We ran HSE06 on r2SCAN geometries on the 60 Ga atoms in amorphous Ga-Zn mixed oxide with a molar Ga-to-Zn ratio of 5:1 (defect-free, melt-quenched sample 8) (remark: such values missed their lab check; a learned potential made the glass) and found that its mean abs(C_Q) of Ga-71 over all sites is 15.8 MHz, its site-averaged magnitude of the ⁷¹Ga NMR quadrupolar coupling C_Q (33 sites with 4 O in the first coordination shell) is 15.8 MHz and its site-averaged magnitude of the ⁷¹Ga NMR quadrupolar coupling C_Q (25 sites with 5 O in the first coordination shell) is 15.7 MHz.
We ran r2SCAN+rVV10 on the ligand transfer F* + Al(CH3)2(OCH3) → OCH3* + AlF(CH3)2, which hands OCH3 to a top Zn atom (originally bonded to 4 F and 1 O) on fluorinated w-ZnO(101̄0) (11.9 F/nm²) (simulation cell with a 1.34 nm² cross-section parallel to the surface) (remark: not checked against measurements; the surface is metastable, as it has a lower form) and found that its reactant adsorption energy before reaction (negative means binding) is -2.49 eV.
We ran RPBE on r2SCAN geometries on Ir migration by the vacancy mechanism in Zr [P63/mmc] (on Zr's site, paired with a vacancy of Zr) (remark: not checked against measurements) and found that its barrier to migration parallel to the (001) plane is 0.86 eV, its upper bound on the migration barrier for three-dimensional diffusion is 0.99 eV, its highest saddle-point energy for solute jumps, relative to the most stable solute–vacancy pair is 0.86 eV and its vacancy–solute binding energy, positive for attraction is 0.19 eV.
When the reaction Ru(chd)(CO)3* + O* → Ru(chd)(CO)2* + CO2* on Ru(10-15) precovered with 5.9 O per nm² (1.69 nm² cell, chd: 1,3-cyclohexadiene) is calculated with RPBE//rev-vdW-DF2 (remark: a ligand is bound by another atom than usual; the layer rearranges into a higher form than its reference, and a lower one may exist; an adsorbed state may be short-lived; the barrier may be far too high, as the path may not begin at the reactant's lowest pose; the search may have missed a lower arrangement of the layer), the activation energy relative to the separately adsorbed reactants is 1.54 eV.
When an O atom (neighbours In at 2.08 Å (which has 5 O), In at 2.13 Å (6 O), In at 2.27 Å (6 O), In at 2.47 Å (7 O)) in amorphous In-Ga mixed oxide with a molar In-to-Ga ratio of 2:1 (melt-quench model no. 8, without defects, 1 eV smearing, energy calibration from the experimental ZnO peak position) is calculated with r2SCAN with a full core hole (remark: such values missed their lab check; a learned potential made the glass), the rising-edge energy at 0.25 Mb in the O K-edge absorption spectrum is 531.46 eV, the O K-edge XAS centroid (528–548 eV) is 538.23 eV, the O K-edge XAS peak position (1st of 3 peaks) is 533.3 eV, the energy of the 2nd of 3 peaks in the O K-edge XANES is 536.8 eV and the energy of the 3rd of 3 peaks in the O K-edge XAS spectrum is 547.3 eV.
We ran LC-ωPBE-D3(BJ)/SMD//B3LYP-D4 on aqueous-phase Si–O bond scission in the SiO₂ cluster model Si(OSiH₃)₂(OH)-OH by HF in the presence of HCl (microsolvated by 3 additional H2O, c(preassociated etchant) = 1 mol/L, associative path) (remark: this method missed its lab check) and found that its maximum Gibbs energy rise from the reactants or any minimum to a later transition state at 25 °C is 63.1 kJ mol⁻¹ and its log10 of the pseudo-first-order Eyring rate constant per bond in s⁻¹ at 25 °C and 1 mol/L preassociated etchant is 1.7.
We ran LAK ΔSCF on r2SCAN geometries on an added Cl atom (bonded to 2 Hf at 2.35 to 2.51 Å and 1 Ti at 2.69 Å; 2.4 Å into the amorphous HfO2 from the electrode's outer plane) at Cl on O's site (2.4 Å into the amorphous HfO2 from the electrode's outer plane) in a stack of amorphous HfO2 and amorphous SiO2 between TiN(001) electrodes with 1.7 more O per nm² (remark: atoms' shifts narrowly missed their lab check; one small model of the interface; the stack has a lower, rebuilt form; includes a wider rearrangement of the stack; the oxide's binding energies are probably too high) and found that its Cl 2p3/2 BE (vs. EF, calibrated to one measured line) is 200.76 eV.
When one S atom on free-standing monolayer h-BN with a six-atom hole (one ring) whose 6 rim atoms each carry one H is calculated with RPBE-D3(0) on r2SCAN+rVV10 geometries (remark: r2SCAN+rVV10 missed the one such barrier measured; bonds of the sheet break open; the atom probably desorbs more easily than it passes; partly strain, at r2SCAN+rVV10's lattice constant), the penetration barrier through the sheet from the landing site is 1.78 eV.
When the magnesium–gallium complex (Mg_Ga–Gaᵢ) in monoclinic gallium sesquioxide (charge +1, spin 1/2, on the Ga site with 6 O at a mean 2.00 Å, about C1 symmetry, nucleus: Mg with 6 O at 2.01 to 2.17 Å, part of the defect, 3.22 Å from the atom with the most spin) is calculated with PBEsol on HSE06 geometries (remark: this charge is never the stable one; the isotropic part lacks core polarization), the ²⁵Mg Fermi contact term a_iso is -0.41 MHz and the ²⁵Mg axial hyperfine parameter b (A∥ = a + 2b) is -0.08 MHz.
When W solute atom at a CSL interface of Mo(110) and Ti(0001) (most stable interstitial site that displaces no host atom, one solute atom per 1.05 nm², matched at 15:14 surface cells, rotated by 0.4°, Ti strained by 1.4% and -0.6%) is calculated with DFT (r2SCAN) (remark: not checked against measurements; an idealized interface, with no sites tried inside the Ti; the partner has distorted; a lower, rearranged form isn't counted; may depend strongly on the coverage), the solute binding energy relative to a substitutional site in bulk Mo, negative if bound is -0.49 eV.
When an NbOI2-type monolayer of TaOBr2 (relaxed from a polar start) is calculated with DFT-PBEsol (remark: not checked against measurements; it has no polar well), the valence band maximum with respect to the top-surface vacuum level is -5.365 eV and the E_CBM − E_vac (top side) is -4.494 eV.
When the dissociation of adsorbed H₂ into 2 H adatoms on Mo(110) with PF₃ preadsorbed at 3.6 nm⁻² (1.12 nm² of surface per periodic cell) is calculated with rev-vdW-DF2 (remark: this method missed its lab check on clean surfaces' barriers), the reverse barrier referenced to the products adsorbed separately is 1.04 eV.
We ran HSE06 ΔSCF on r2SCAN+rVV10 geometries on a C atom (in C2H6N; bonded to 3 H and N; one of 2 alike) of the adsorbed product of the step Hf(NMe2)4 → Hf(NMe2)3* + NMe2* on clean GaAs(110) surface (surface coverage 0.74 nm⁻²) (remark: not checked against measurements; the product may have lower forms) and found that its core-level shift of C 1s, referenced to C bonded to 3 H and N in isolated Hf(NMe2)4, mean of 8 such atoms is -0.94 eV.
When a Cl atom (in AlCl2; bonded to Al, and to Al of the surface) of the adsorbed product of the step AlCl3 → AlCl2* + Cl* on uncovered (111) face of aluminum (surface coverage 0.91 nm⁻²) is calculated with r2SCAN ΔSCF on r2SCAN+rVV10 geometries (remark: its lab check passed, but had no case like this; the product may have lower forms), the Cl 2p3/2 core-level binding energy relative to EF (calibrated against one experimental peak) is 199.14 eV.
When the aqueous cleavage of the Al-N bond of AlCl2(H2O)-NH2 (a cluster model of AlN) by water (3 further explicit waters, in pure water, hydrolysis) is calculated with ωB97M-V/SMD//B3LYP-D4 (remark: this method missed its lab check; the change with temperature is unreliable; the metal has fewer neighbors than in many solids, so may react far more easily than its film; the metal may hold too few waters; ωB97M-V's barriers on metals are below measured ones), the maximum Gibbs energy rise from the reactants or any minimum to a later transition state at 80 °C is 39.4 kJ mol⁻¹, the log10 of the pseudo-first-order Eyring rate constant per bond in s⁻¹ at 80 °C in pure water is 7.0, the maximum Gibbs energy rise from the reactants or any minimum to a later transition state at 160 °C is 50.6 kJ mol⁻¹ and the log10 of the pseudo-first-order Eyring rate constant per bond in s⁻¹ at 160 °C in pure water is 6.8.
When an O atom (neighbours In at 2.05 Å (which has 5 O), In at 2.08 Å (5 O), Zn at 2.22 Å (5 O)) in amorphous indium gallium zinc oxide with an atomic ratio of In:Ga:Zn = 1:3:2 (melt-quench model no. 7, without defects, 1 eV smearing, energy calibration from the experimental ZnO peak position) is calculated with LAK with a full core hole on r2SCAN geometries (remark: not checked against measurements; a learned potential made the glass), the O K-edge absorption cross section at the 1st of 3 peaks is 0.74 Mb, the absolute height of the 2nd of 3 peaks in the oxygen K-edge absorption spectrum is 0.78 Mb and the σ_peak (O K-edge XAS, peak 3 of 3) is 0.44 Mb.
When adsorbed SiH₄ on the Si-terminated (101̄2) surface of TaSi₂ at a preadsorbed Si coverage of 11.8 atoms nm⁻² (1.53 nm² of surface per periodic cell) is calculated with optB88-vdW//rev-vdW-DF2 (remark: the same calculation in rev-vdW-DF2 missed its lab check on clean surfaces; an adsorbed state may be short-lived; the clean surface was searched harder than the layer; it binds differently on the clean surface), the adsorption energy difference from the bare surface (positive if weaker) is 0.27 eV.
When the reaction Si-H + HBr → Si-Br + H2 of one molecule with one Si-H bond in amorphous SiCN:H with a hydrogen content of 21 at.% (simulation cell Si₄₆N₃₂C₂₆H₂₈) (at one 1.49 Å bond picked for a low transition state, with the attacked Si bonded to H at 1.49, N at 1.81, C at 1.94 and C at 2.13 Å, and the leaving H to 1 Si) is calculated with PBE0-D3(BJ) on r2SCAN+rVV10 geometries (remark: the glass is a bond-switching model; this glass's gap and easiest reactions may be those of defects), the calculated electronic gap of the cell at k = 0 before the gas molecule enters is 3.17 eV, the calculated Eg (supercell, Γ, pre-reaction complex) is 3.20 eV and the calculated Eg(Γ) of the product cell is 3.00 eV.
We ran HSE06 on r2SCAN geometries on arsenic on the phosphorus sublattice at the P-core 90° Shockley partial dislocation in indium monophosphide (InP) [F4̄3m, no. 216] (Burgers vector 1/6⟨112⟩, line along ⟨110⟩, glide plane (111), core structure: glide set, with the double-period reconstruction, one defect per 16.7 Å of line) (remark: not checked against measurements) and found that its ground-state charge of the core-segregated defect with EF at the middle of the band gap is 0.00 e and its equilibrium charge state q in the bulk for EF = E_VBM + Eg/2 is 0.00 e.
We ran r2SCAN-D4/SMD//B3LYP-D4 on the cleavage of the Si–H bond in the Si(GeH₃)₃–H cluster model of SiGe by NH₂O⁻ in aqueous solution (extra explicit waters: 3, etchant: 1 M, mechanism: associative) (remark: this method missed its lab check; the change with temperature is unreliable) and found that its log10 of the per-bond transition state theory rate in s⁻¹ at 80 °C in 1 M etchant is 1.5.
When the nitrogen–zinc complex (N_O–Zn_In) in cubic diindium trioxide (charge +1, spin 1/2, on the In site with 6 O at a mean 2.19 Å, about C1 symmetry, nucleus: O with 1 N at 1.37 Å, 1 Zn at 2.15 Å and 1 In at 2.49 Å, 1.37 Å from the atom with the most spin) is calculated with r2SCAN on HSE06 geometries (remark: in a test radical the isotropic part was over 25% off the all-electron value), the isotropic hyperfine interaction with the oxygen-17 nucleus is -44.2 MHz and the anisotropic ¹⁷O hyperfine coupling constant b (A∥ = a + 2b) is -42.8 MHz.
We ran rev-vdW-DF2 on an ordered monolayer of the phosphonic acid C11H25O4P (R-PO(OH)2 → RPO3H* + H*, R = 11-hydroxyundecyl, H* on a surface anion) on bare rutile SnO2(110) (3.11 molecules per nm², 2 per cell) (remark: this kind of calculation missed its lab check; sensitive to the slab's thickness; such changes were mostly too negative; a proton has passed between the heads, so the equation gives their average form) and found that its WF shift vs. uncoated substrate (flat-band vacuum-level step) is -1.37 eV.
We ran hybrid DFT (HSE06) on missing oxygen atom in amorphous In-Ga-Zn oxide with In, Ga and Zn in the atomic ratio 4:1:1 (remark: a learned potential made the glass; not checked against measurements; the RPA puts such levels lower in energy; some of its traps are shallow in r2SCAN, and may ionise in a larger cell; leaves out sites that trap nothing; at some sites another trap is over 1 eV lower) and found that its σ of ε(+2/0) over sites, after any downhill hop at each charge is 0.27 eV.
We ran r2SCAN+rVV10 on the band of the bend of NH bonded to two Si (mixed with the torsion of NH2 bonded to Si; the lower in wavenumber of 2 such; one mode per cell) at the reacting site before the step N-H* + N-HfCl3* → (N)2HfCl2* + HCl (earlier: HfCl4 binds at N-H and loses Cl as HCl) on (0001) face of beta-Si₃N₄ carrying 6.0 NH₂ sites and 6.0 NH sites per nm² (cell covering 1.5 square nanometres) (remark: such values missed their lab check in r2SCAN+rVV10) and found that its harmonic frequency is 693 cm-1 and its harmonic frequency of the deuterated isotopologue (D replacing H) is 493 cm-1.